DFT results

According to DFT-r2SCAN, Pt1 Rh5 [#123] has a volume per atom of 14 Å³/atom.